Simulation summary

PET-OMat-S (machine-learned potential) predicts that tetragonal Ta7Si in I4/mmm, no. 139 has a V/N of 17.7 Å³/atom.
PET-OMat-S (machine-learned potential) predicts that tetragonal ordered W0.5Mo0.5Si in P4mm, no. 99 has a V/N of 14.2 Å³/atom.
PBEsol gives orthorhombic Li6AsBi in Amm2, no. 38 a V/N of 18.1 Å³/atom.
PET-OMAD-S (machine-learned potential) gives monoclinic Sb3Te2Se2 in C2/m, no. 12 a V/N of 29.6 Å³/atom.
HSE06 gives cubic CoCaLiH6 in F-43m, no. 216 a V/N of 8.5 Å³/atom.
MS0 gives cubic CdLiRb2F6 in Fm-3m, no. 225 a V/N of 15.0 Å³/atom.
r2SCAN+rVV10 gives orthorhombic Ag2CoNb4 in Cmmm, no. 65 a V/N of 16.4 Å³/atom.
MACE-MPA-0 (machine-learned potential) predicts that triclinic Ni6Pt3CuCo4 in P1, no. 1 has a V/N of 12.2 Å³/atom.
SevenNet-l3i5 (machine-learned potential) predicts that tetragonal RuTiHf2 in P4/mmm, no. 123 has a V/N of 18.3 Å³/atom.
r2SCAN gives tetragonal Zn2Rh2Mg in P4/mbm, no. 127 a V/N of 14.5 Å³/atom.
r2SCAN gives orthorhombic Sn2GaAu2 in Cmc21, no. 36 a V/N of 24.1 Å³/atom.
PBEsol predicts that tetragonal ScErP2O8 in I-4m2, no. 119 has a V/N of 11.1 Å³/atom.
r2SCAN predicts that CaYPS in R3m has a V/N of 23.3 Å³/atom.
r2SCAN predicts that monoclinic ordered Hf2.5Zr0.5Fe in Cm, no. 8 has a V/N of 19.2 Å³/atom.
PBEsol gives Cu3AgHg2Si2S8 in P1 a V/N of 19.5 Å³/atom.
PET-OMat-S (machine-learned potential) gives rhombohedral InAl3Cu4La3 in R3m, no. 160 a V/N of 21.3 Å³/atom.